We ran SevenNet-l3i5 (machine-learned potential) on TaWGe2Si2 in P4/mmm, tetragonal and found that its minimum optical phonon frequency ω_min at the Γ point (imaginary modes negative) is 97.93 cm-1.

We ran PBEsol on BaCaGa in P4/nmm and found that its minimum optical phonon frequency ω_min at the Γ point (imaginary modes negative) is 51.83 cm-1.

We ran EAM (force field) on CoPt5Ni6 in Immm, orthorhombic and found that its minimum optical phonon frequency ω_min at the Γ point (imaginary modes negative) is 68.83 cm-1.

When In6Al7 in R-3m is calculated with PBEsol, the minimum optical phonon frequency ω_min at the Γ point (imaginary modes negative) is 27.93 cm-1.

When MgY3Ir2 in P4/mmm, tetragonal is calculated with PET-MAD-S 1.6 (machine-learned potential), the minimum optical phonon frequency ω_min at the Γ point (imaginary modes negative) is 59.74 cm-1.

We ran PBEsol on GdCuO3 in Pnma, orthorhombic and found that its minimum optical phonon frequency ω_min at the Γ point (imaginary modes negative) is 72.91 cm-1.

When CdHg4S2Se3 in Imm2, orthorhombic is calculated with PET-OMat-S+D3(BJ) (machine-learned potential), the minimum optical phonon frequency ω_min at the Γ point (imaginary modes negative) is 19.86 cm-1.

When InSnSb in P63mc, hexagonal is calculated with PBEsol, the minimum optical phonon frequency ω_min at the Γ point (imaginary modes negative) is 48.65 cm-1.

When Ba2Mg3Pt2 in C2/m is calculated with MACE-MPA-0 (machine-learned potential), the minimum optical phonon frequency ω_min at the Γ point (imaginary modes negative) is 49.59 cm-1.

We ran rVV10 on PtS2Cl2 in C2/m, monoclinic and found that its minimum optical phonon frequency ω_min at the Γ point (imaginary modes negative) is 90.19 cm-1.

When Y3PdAl5 in P-62m, hexagonal is calculated with MACE-MPA-0 (machine-learned potential), the minimum optical phonon frequency ω_min at the Γ point (imaginary modes negative) is 98.95 cm-1.

When Ta2VFe in P4/mmm, tetragonal is calculated with PET-OMat-S (machine-learned potential), the minimum optical phonon frequency ω_min at the Γ point (imaginary modes negative) is 97.27 cm-1.

We ran SevenNet-0 (machine-learned potential) on YCuOSe in P4/nmm, tetragonal and found that its minimum optical phonon frequency ω_min at the Γ point (imaginary modes negative) is 43.72 cm-1.

When CaMg4Pd2 in P42/mnm, tetragonal is calculated with MACE-MPA-0 (machine-learned potential), the minimum optical phonon frequency ω_min at the Γ point (imaginary modes negative) is 51.93 cm-1.

We ran SevenNet-l3i5 (machine-learned potential) on HfIr8 in I4/mmm and found that its minimum optical phonon frequency ω_min at the Γ point (imaginary modes negative) is 87.07 cm-1.

We ran PET-OMAD-S (machine-learned potential) on Mg6Pd5Sn in Immm (remark: doubtful: it relaxed to a cell whose proportions differ from the given one's by over 8%) and found that its minimum optical phonon frequency ω_min at the Γ point (imaginary modes negative) is 70.93 cm-1.

When AuCu3In in Imma is calculated with PBEsol, the minimum optical phonon frequency ω_min at the Γ point (imaginary modes negative) is 47.89 cm-1.

We ran MACE-MPA-0 (machine-learned potential) on ScAgGa in P-62m and found that its minimum optical phonon frequency ω_min at the Γ point (imaginary modes negative) is 61.88 cm-1.

We ran PBEsol on CsThS2F in P21/m, monoclinic and found that its minimum optical phonon frequency ω_min at the Γ point (imaginary modes negative) is 26.41 cm-1.

When BaMoSbO6 in P312, trigonal is calculated with PBEsol, the minimum optical phonon frequency ω_min at the Γ point (imaginary modes negative) is 82.42 cm-1.

When K2VCl3F in Immm, orthorhombic is calculated with PET-OMat-S+D3(BJ) (machine-learned potential) (remark: not the ground state), the minimum optical phonon frequency ω_min at the Γ point (imaginary modes negative) is 59.99 cm-1.

When BaPdP in P63/mmc, hexagonal is calculated with PBEsol, the minimum optical phonon frequency ω_min at the Γ point (imaginary modes negative) is 65.17 cm-1.

When Fe2Pt4Ni3 in C2/m, monoclinic is calculated with EAM (force field), the minimum optical phonon frequency ω_min at the Γ point (imaginary modes negative) is 62.53 cm-1.

We ran PET-MAD-S 1.6 (machine-learned potential) on VMo4Ge3 in I4/mcm and found that its minimum optical phonon frequency ω_min at the Γ point (imaginary modes negative) is 107.4 cm-1.